DFT results

Within AMSET without the carriers' screening of phonons (r2SCAN's bands fitted to HSE06's, with spin-orbit coupling), monoclinic Ga$_{2}$Ag$_{2}$Te$_{3}$S (No. 5) is found to have a μ$_{p}$ at 600 K from AMSET of 33 cm² V⁻¹ s⁻¹, a maximum p-type power factor at 600 K from AMSET of 10.8 μW/(cm K²), a p-type Seebeck coefficient S (10¹⁹ cm⁻³, 600 K, AMSET) of 340 μV/K, a peak p-type ZT at 600 K with an assumed lattice thermal conductivity of 0.43, an AMSET-calculated p-type mobility at 600 K along the axis with the second-highest mobility of 26 cm² V⁻¹ s⁻¹ and a 1/τ$_{POP}$ (holes, pure crystal, 600 K) of 81.4 per ps. Within AMSET without the carriers' screening of phonons (r2SCAN's bands fitted to HSE06's, with spin-orbit coupling), orthorhombic Sn$_{2}$MgO$_{3}$ (No. 62) is found to have a μ$_{p}$ at 600 K from AMSET of 12 cm² V⁻¹ s⁻¹, a maximum p-type power factor at 600 K from AMSET of 4.0 μW/(cm K²), a p-type Seebeck coefficient S (10¹⁹ cm⁻³, 600 K, AMSET) of 347 μV/K, a peak p-type ZT at 600 K with an assumed lattice thermal conductivity of 0.21, an AMSET-calculated p-type mobility at 600 K along the axis with the second-highest mobility of 9 cm² V⁻¹ s⁻¹ and a 1/τ$_{POP}$ (holes, pure crystal, 600 K) of 226.1 per ps.